Computed values

NiCu6Al (R-3m) (on the lattice of PtCu6Al) was studied in LDA, where its mean nearest-neighbour distance equals 2.463 angstrom and its avg. NN distance at the Ni site (14 neighbors) equals 2.639 angstrom.

CsTiBr<sub>3</sub> (P6<sub>3</sub>/mmc, no. 194) (+3% uniaxial strain along [1-100], other dimensions held) was studied in revPBE, where its density of electronic states g(E) within roughly 0.2 eV on either side of the Fermi level equals 0.785 states/eV per atom, its spin polarisation of the electronic states near the Fermi level equals 80.01 % and its largest single-site spin moment (m<sub>max</sub>) equals 1.408 Bohr magnetons.

TiTaC<sub>2</sub> (P4/mmm, no. 123) was studied in revPBE, where its formation energy per atom equals -0.86 eV atom⁻¹.

Within GLLB-SC, Ge<sub>2</sub>SeTe (Cm, no. 8) (-2% biaxial strain in the (010) plane) is found to have a CBM effective mass of 0.27 mₑ.